Calculated properties

Within CCSD(T)//ωB97X-D3(BJ), the gas-phase dissociative electron attachment e⁻ + Ta(NtBu)F → TaF + NtBu⁻ (remark: not checked against measurements; spin-contaminated) is found to have a thermochemical threshold at 0 K of 5.68 eV.

A surface Al atom (bonded to 3 N, and to F of the adsorbate; 4.4 Å below the adsorbate-free surface's top heavy atom) beside reacted CF2 (split into C (on Al and N) and 2 × F (on Al)) on (0001) surface of AlN with three fluorine atoms for every four outermost aluminum atoms (coverage = 1.00/nm2) was studied in HSE06 ΔSCF on r2SCAN+rVV10 geometries (remark: its lab check passed, but had no case like this; the slab has an unscreened polarization field; the slab's own field lowers the top's lines by roughly 0.55 eV against the substrate's; other products may be lower), where its EB(Al 2p3/2) − EB(substrate Al 2p3/2) equals 0.72 eV.

An added P atom (bonded to 1 O at 1.65 Å and 2 Si at 2.33 Å; 0.3 Å into the Si from the Si/SiO2 interface at the channel's lower face) at a Si dangling bond (backed by two Si and one O) with P in place of the Si (charge 0; 0.3 Å into the Si from the Si/SiO2 interface at the channel's lower face) in a stack of La-doped HfO2/SiO2 on Si(001) was studied in HSE06 (remark: one small model of the interface), where its IAO-derived net atomic charge q(P) in the ground state equals 0.36 e.

gaseous B(CF3)2 (name: bis(trifluoromethyl)boron) was studied in binary-encounter-Bethe (BEB) theory on G0W0 levels//ωB97X-D3(BJ) (remark: not checked against measurements), where its Maxwellian-averaged ionization rate coefficient at an electron temperature of 2 eV equals 5.2e-17 m³/s, its Maxwellian-averaged ionization rate coefficient at an electron temperature of 3 eV equals 6.1e-16 m³/s, its Maxwellian-averaged ionization rate coefficient at an electron temperature of 5 eV equals 6e-15 m³/s and its Maxwellian-averaged ionization rate coefficient at an electron temperature of 10 eV equals 4.7e-14 m³/s.

Within r2SCAN+rVV10//rev-vdW-DF2, SiHI2 adsorbed on Si-terminated IrSi(011) (axes b < a < c) precovered with 5.1 F per nm² (supercell area of 1.57 nm²) (remark: the same calculation in rev-vdW-DF2 missed its lab check on clean surfaces; an adsorbed state may be short-lived) is found to have an adsorption energy penalty vs. the clean surface (positive = weaker binding) of 0.12 eV.

Within r2SCAN+rVV10, the band of the antisymmetric deformation of CH3 bonded to two Ru (the lower in wavenumber of 2 such; one mode per cell) at the reacting site after the step AlMe3 → AlMe2* + Me* on bare ruthenium (0001) substrate (1.0 nm² surface cell) (remark: not checked against measurements; the product may have lower forms) is found to have an infrared intensity I⊥ (per cell, field perpendicular to the surface plane) of 0.0 km/mol.

the gas-phase dissociation Cu(nacnac)(C2H4)⁺ → Cu(nacnac) + C2H4⁺ (nacnac: N,N'-dimethyl-2,4-pentanediiminato) was studied in ωB97M-V//ωB97X-D3(BJ) (remark: not checked against measurements), where its E_diss at 0 K equals 5.09 eV.

Within HSE06, a substitutional Ge impurity at the Te site in zinc-blende CdTe (chemical potentials referenced to the elemental phases) (remark: not checked against measurements) is found to have a formation energy E_f of the defect with charge -2 for a Fermi level at the top of the valence band of 5.43 eV.